First-principles data

- SnMgSSe in Pmm2: r²SCAN average volume per atom 23.8 A^3/atom
- CdMn2O3 in C2/m, non-spin-polarized: GGA-PBEsol average volume per atom 10.1 A^3/atom
- RuCo2NiSi8 in C2/m: r²SCAN average volume per atom 13.2 A^3/atom
- SiGe in C2/m, +1.5% (100) biaxial strain: PET-OMat-S (machine-learned potential) average volume per atom 22.5 A^3/atom
- SiSn in F-43m, +1% uniaxial strain along [111]: GGA-PBE average volume per atom 28.1 A^3/atom
- Heusler TiNi2In, -0.75% (001) biaxial strain: r²SCAN average volume per atom 13.9 A^3/atom
- ScInN2 in Pmm2, -0.75% (001) biaxial strain: MACE-MPA-0 (machine-learned potential) average volume per atom 12.1 A^3/atom
- TiMoCoAl in Pmmm, -1.5% (010) biaxial strain: PET-OMat-S (machine-learned potential) average volume per atom 13.8 A^3/atom